DFT results

WC gives Sc<sub>2</sub>Hf<sub>2</sub>Pd<sub>9</sub>Pt<sub>3</sub> (I4/mmm) a theoretical energy band gap of 0.00 eV.
GGA-PBEsol gives NiSeO3 (Pnma) (-1.5% biaxial strain in the (001) plane) (remark: not the ground state) a theoretical energy band gap of 0.57 eV.
In the lab, GeSe2 (amorphous) shows an optical gap of 2.25 eV. HSE predicts that GeSe<sub>2</sub> (P4<sub>1</sub>2<sub>1</sub>2) has a theoretical energy band gap of 1.99 eV.
M11 predicts that ordered BaGeAs<sub>0.5</sub>P<sub>1.5</sub> (C2) has a theoretical energy band gap of 4.66 eV.